{"compound": "LaScHfIr2", "space_group": "I-4m2, tetragonal", "method": "r2SCAN", "interband contribution to ε_2 at 3 eV": 16, "interband contribution to ε_2 at 5 eV": 11}
{"compound": "ScV6Sn6", "space_group": "P6/mmm, hexagonal", "method": "r2SCAN", "interband contribution to ε_2 at 3 eV": 13, "interband contribution to ε_2 at 5 eV": 15}
{"compound": "Ca2MgRh2In3", "space_group": "Cm, monoclinic", "method": "r2SCAN", "interband contribution to ε_2 at 0.5 eV": 69, "interband contribution to ε_2 at 0.75 eV": 46, "interband contribution to ε_2 at 1 eV": 31, "interband contribution to ε_2 at 1.25 eV": 25, "interband contribution to ε_2 at 1.5 eV": 19, "interband contribution to ε_2 at 2 eV": 12}
{"compound": "Ag2ZnGa6", "space_group": "C2/m, monoclinic", "method": "r2SCAN", "interband contribution to ε_2 at 0.5 eV": 162, "interband contribution to ε_2 at 0.75 eV": 106, "interband contribution to ε_2 at 1 eV": 85, "interband contribution to ε_2 at 1.25 eV": 68, "interband contribution to ε_2 at 1.5 eV": 47, "interband contribution to ε_2 at 2 eV": 32}
{"compound": "Cr2GaN", "space_group": "P63/mmc, hexagonal", "method": "r2SCAN", "interband contribution to ε_2 at 0.5 eV": 17, "interband contribution to ε_2 at 0.75 eV": 27, "interband contribution to ε_2 at 1 eV": 26, "interband contribution to ε_2 at 1.25 eV": 20, "interband contribution to ε_2 at 1.5 eV": 25, "interband contribution to ε_2 at 2 eV": 20}
{"compound": "RhPdPtSb", "space_group": "P4/nmm, tetragonal", "method": "r2SCAN", "interband contribution to ε_2 at 0.5 eV": 50, "interband contribution to ε_2 at 0.75 eV": 39, "interband contribution to ε_2 at 1 eV": 31, "interband contribution to ε_2 at 1.25 eV": 28, "interband contribution to ε_2 at 1.5 eV": 27, "interband contribution to ε_2 at 2 eV": 19}
{"compound": "HfRhIrAl", "space_group": "F-43m", "method": "r2SCAN", "interband contribution to ε_2 at 3 eV": 9.0, "interband contribution to ε_2 at 5 eV": 16}
{"compound": "Pt8Zn2Sb", "space_group": "C2/m, monoclinic", "method": "r2SCAN", "interband contribution to ε_2 at 0.5 eV": 86, "interband contribution to ε_2 at 0.75 eV": 56, "interband contribution to ε_2 at 1 eV": 50, "interband contribution to ε_2 at 1.25 eV": 38, "interband contribution to ε_2 at 1.5 eV": 32, "interband contribution to ε_2 at 2 eV": 24}
{"compound": "PrRh4B4", "space_group": "P42/nmc, tetragonal", "method": "r2SCAN", "interband contribution to ε_2 at 0.5 eV": 54, "interband contribution to ε_2 at 0.75 eV": 38, "interband contribution to ε_2 at 1 eV": 28, "interband contribution to ε_2 at 1.25 eV": 31, "interband contribution to ε_2 at 1.5 eV": 28, "interband contribution to ε_2 at 2 eV": 19}
{"compound": "MgPd6Zn", "space_group": "P4/mmm", "method": "r2SCAN", "interband contribution to ε_2 at 0.5 eV": 96, "interband contribution to ε_2 at 0.75 eV": 54, "interband contribution to ε_2 at 1 eV": 25, "interband contribution to ε_2 at 1.25 eV": 18, "interband contribution to ε_2 at 1.5 eV": 17, "interband contribution to ε_2 at 2 eV": 17}
{"compound": "YV2Ir2", "space_group": "I4/mmm, tetragonal", "method": "r2SCAN", "interband contribution to ε_2 at 3 eV": 13, "interband contribution to ε_2 at 5 eV": 15}
{"compound": "MoRu5Ga4", "space_group": "P4/mmm, tetragonal", "method": "r2SCAN", "interband contribution to ε_2 at 3 eV": 18, "interband contribution to ε_2 at 5 eV": 8.5}